Computed values

At the TASK level, K2HfH6 (P-62m) shows a mh* (harmonic average over directions) of 2.535 m_e.